First-principles data

Within r²SCAN, Al3GaN4 (C2/m) (pressurized to 8 GPa) is found to have a frequency of the lowest Γ-point optical mode (negative values denote imaginary frequencies) of 214.7 1/cm, a κl,avg (300 K) of 34.50 W/mK and an average lattice thermal conductivity of the isotopically pure crystal at 300 K of 34.83 W/mK. SnCd4Se3Te2 (R3m) (in the Pb4SnSe3Te2 lattice) was studied in GGA-PBEsol (remark: doubtful), where its electronic DOS in a window of about ±0.2 eV centered on the Fermi energy equals 0.132 states/eV per atom. Ta2MgC (R3m) was studied in vdW-DF2, where its electronic DOS in a window of about ±0.2 eV centered on the Fermi energy equals 0.397 states/eV per atom and its average electron speed at the Fermi level equals 2.937 10⁵ m/s. Within r²SCAN+D3(BJ), I3F (Cmc21) (remark: without LO-TO splitting) is found to have a highest Γ-point phonon frequency of 412 1/cm. Within r²SCAN, AlIn2Sc2N5 (R3m) is found to have a me* of 0.64 m₀. CaIr2SiGe (I4mm) was studied in GGA-PBEsol, where its calculated band-gap energy equals 0.00 eV. Within mTASK, ThAgLiK2O4 (Cm) is found to have a me* of 1.56 m₀. YSi2NbO8 (I-4m2) was studied in LDA, where its E_f equals -3.29 eV/atom. WTaGeSi3 (P4mm) was studied in HSE, where its electronic DOS in a window of about ±0.2 eV centered on the Fermi energy equals 0.182 states/eV per atom. Ag2SrSe2 (I4/mmm) was studied in GGA-PBEsol, where its E_f equals -0.81 eV/atom. Within MACE-MPA-0 (machine-learned potential), SnZrO4 (I41md) is found to have a frequency of the lowest Γ-point optical mode (negative values denote imaginary frequencies) of 79.21 1/cm. Lu2BiSbO6 (R3) was studied in r²SCAN, where its highest Gamma-point phonon wavenumber of the calculated cell equals 702.5 1/cm and its enthalpy of mixing ΔH_mix from the R3c end members LuBiO3 and LuSbO3 equals 13.21 meV atom⁻¹. Within PET-OMAD-S (machine-learned potential), Mo2Ti (Cmmm) is found to have a volume of 15.3 Å3/atom. Within r²SCAN, Si4CGe3 (Amm2) is found to have a volume of 18.4 Å3/atom. Within PET-OMat-S (machine-learned potential), Au3Na2KSbP (R3m) (-1.6% equibiaxial strain in (0001)) is found to have a frequency of the lowest Γ-point optical mode (negative values denote imaginary frequencies) of 36.09 1/cm. Measurements on unstrained Si3N4 (amorphous) find a band gap of 5.0 eV (298 K). Within GGA-PBEsol, β-Si3N4 (P63/m) (+1.12% shear strain between [0001] and [1-100]) is found to have a calculated band-gap energy of 4.19 eV. Within GGA-PBEsol, Mg3SSe2 (Immm) (+2% equibiaxial strain in (001)) is found to have a frequency of the lowest Γ-point optical mode (negative values denote imaginary frequencies) of 105.0 1/cm, a κl,avg (300 K) of 4.155 W/mK and an average lattice thermal conductivity of the isotopically pure crystal at 300 K of 4.205 W/mK. Ti2Ge (I4/mcm) (in the Hf2Ge lattice) was studied in HSE (remark: without LO-TO splitting), where its highest Γ-point phonon frequency equals 245 1/cm. Within GGA-PBEsol, Ga3InAsSb3 (R3m) (-3% equibiaxial strain in (0001)) (remark: without LO-TO splitting) is found to have a highest Γ-point phonon frequency of 249 1/cm. Ga3Ca2Si (Cm) was studied in LDA, where its volume equals 19.5 Å3/atom. Within HSE, Ga4InAs2N2Sb (Cm) is found to have an electronic DOS in a window of about ±0.4 eV centered on the Fermi energy of 0.067 states/eV per atom. Within GGA-PBEsol, Li4K2AsSb (Pmm2) (remark: without LO-TO splitting) is found to have a highest Γ-point phonon frequency of 431 1/cm. When SnNi2Nb (Fm-3m) is measured, the band gap is 0 eV (Heusler, a metal, no gap). Within GGA-PBEsol, SnNi2Nb (Fm-3m) is found to have a calculated band-gap energy of 0.00 eV. Within SevenNet-0 (machine-learned potential), In3Al2P3Sb2 (R3m) (+0.75% shear strain between [11-20] and [0001]) is found to have a frequency of the lowest Γ-point optical mode (negative values denote imaginary frequencies) of 26.40 1/cm.